First-principles data

Calculations on Fm-3m ScN(100) on Pmn21 Cu2HgSiS4(110) with r2SCAN+rVV10 with HSE06 band edges yield a ΔE$_v$ (ScN relative to Cu$_2$HgSiS$_4$) of 0.26 eV and a ΔE$_c$ (ScN relative to Cu$_2$HgSiS$_4$) of -0.45 eV. With r2SCAN+rVV10 with HSE06 band edges, we obtain for WSTe/Mo$_{0.5}$W$_{0.5}$Se$_2$ bilayer a ΔE$_c$ (WSTe relative to Mo$_{0.5}$W$_{0.5}$Se$_2$) of 0.633 eV. With r2SCAN+rVV10, we obtain for two-layer LaOI (remark: this method failed a lab check: normal stiffness) a perpendicular interlayer spring constant per unit area (k$_⊥$) of 29.6 GPa/nm. With r²SCAN, we obtain for ZnS(110) with a Cr$_3$Ga overlayer a specific interfacial energy of 1.64 J/m². Calculations on Cu(111)/Ta$_3$N$_5$(011) with r2SCAN+rVV10 with HSE06 band edges yield a Schottky barrier to the conduction band of 0.11 eV. Calculations on CdSe(0001) with an Y$_3$Au$_2$ overlayer with r²SCAN yield a specific interfacial energy of -1.69 J/m². With r²SCAN, we obtain for the interface between crystalline Ti$_3$WN$_4$ and a-Al$_2$O$_3$, with 4.5 interfacial O atoms per nm² (remark: a learned potential made the glass; this method failed its lab check) an effective work function of 5.318 eV. Calculations on Be(0001)/C54-type TiSi$_2$(001) with r2SCAN+rVV10 (remark: this method failed its lab check) yield a work of separation W$_{sep}$ of 2.84 J/m², a W$_{ad}$ (capped at 2γ_metal) of 2.84 J/m² and a contact angle of 65 degrees. Calculations on orthorhombic SiS$_2$(100) deposited on rhombohedral YOF(0001) with r2SCAN+rVV10 yield a work of separation W$_{sep}$ of 0.12 J/m², a shortest distance across the interface of 2.98 Å and a potential step due to the interface dipole of -0.10 eV. Calculations on ZnSe(110) with an Ir overlayer with r²SCAN yield a specific interfacial energy of 1.77 J/m². With r2SCAN+rVV10, we obtain for orthorhombic YAlO$_3$(001) deposited on fcc Rh(110) (remark: this method missed its lab check) an out-of-plane electronic dielectric constant of the film of 3.94. With r2SCAN+rVV10, we obtain for hexagonal NbAu$_2$(10$\bar{1}$0) deposited on cubic CaTe(100) a shortest distance across the interface of 2.76 Å and a potential step due to the interface dipole of 1.18 eV.